AgHg2AlTe4 (No. 121), face: (0 0 1), rich: Te | r2SCAN+rVV10 | γ_(001) (most stable termination, Te-rich limit): 0.24 J/m^2